Simulation summary

compound, system, theory, remark, passivation reaction energy (negative if exothermic) exchanging atoms with orthorhombic S8 and H2 molecules (Fermi level at mid-gap of Si0.75Ge0.25) [eV], "passivation reaction energy (negative if exothermic) from H2S, releasing 1/2 H2 (Fermi level at mid-gap of Si0.75Ge0.25) [eV]"
Si dangling bond (backed by three O) with added SH near the interface of SiO2 on Si0.75Ge0.25(110) strained to Si, 4.3 Å from interface 2 on the amorphous SiO₂ side, HISS, "one site in one model; the site was built around H, so may be tight; a lower structure may be missing; not checked against measurements", -2.30, -1.80